| crystal | symmetry | case | functional | result |
|---|---|---|---|---|
| CuNaClI | P3m1, #156 | - | r2SCAN+D4 | CBM effective mass 0.27 m_0 |
| SnHf6GeN2 | Amm2, #38 | periodic 1/1 multilayer | PET-OMat-S (machine-learned potential) | VRH shear modulus G 70.29 GPa; Hill Young's modulus E_H 182.6 GPa; highest Gamma-point phonon wavenumber of the calculated cell 498.5 cm-1; VRH Poisson's ratio 0.299; polycrystalline longitudinal elastic wave velocity v_l 4.412 km s⁻¹; aggregate shear-wave velocity V_S 2.363 km s⁻¹ |